[hybrid DFT (HSE06)] Ba2AlTaO6 in Fm-3m: B0 = 178 GPa
[SevenNet-0 (machine-learned potential)] TiNi4Ga in Cmmm: B0 = 186 GPa
[DFT-PBEsol] Zr6WPt in I4/mmm: B0 = 123 GPa
[PET-OMAD-S (machine-learned potential)] MgHg7SSe7 in P3m1: B0 = 50 GPa
[PET-MAD-S 1.6 (machine-learned potential)] AgCu2Al in Ama2: B0 = 122 GPa
[DFT-PBEsol] RbK2Nb3O9 in P3m1: B0 = 123 GPa
[MACE-MPA-0 (machine-learned potential)] AlScInN3 in P2/m: B0 = 199 GPa
[PET-OMAD-S (machine-learned potential)] NaMg2InSe3S in Cm: B0 = 40 GPa
[PET-MAD-S 1.6 (machine-learned potential)] RbNaTeCl6 in P312: B0 = 12 GPa
[PET-OMAD-S (machine-learned potential)] RuAgCu2 in Pmm2: B0 = 176 GPa
[DFT-PBEsol] Sr3CaPt6Cu2 in R3m: B0 = 121 GPa
[PET-OMAD-S (machine-learned potential)] FeCoAl2 in Fm-3m, at 15 GPa: B0 = 250 GPa